Computed values

Compound & Space group & Functional & Remark & NaBiO$_2$–NaSbO$_2$ mixing energy (C2/c endmembers as reference) [meV/atom] \\
\hline
Na2BiSbO4 & C2 & DFT-LDA & doubtful: it includes the strain energy of another functional's geometry & -2.465 \\